Simulation summary

gas-phase dissociation IrMeCl⁺ → IrCl + CH3⁺ by ωB97M-V//ωB97X-D3(BJ) (remark: not checked against measurements) => dissociation energy at 0 K 3.70 eV